Simulation summary

Formula	Space group	Method	Result
Ruddlesden–Popper La2Na2O10Ti3	-	r2SCAN	shear modulus G 70 GPa; Young's modulus 181 GPa
C2F6Na2O4Sb2	C2/c, No. 15	r2SCAN+rVV10	total magnetic moment per atom 0.0 μ_B/atom
HSbTi3	P63/mmc, No. 194	r2SCAN	crystal density 6.17 g/cm3; cohesion energy 4.24 eV per atom; DOS(EF) 0.56 per eV per atom
F8OsV	P-1, No. 2	r2SCAN+U	cell volume per atom 13 Å3/atom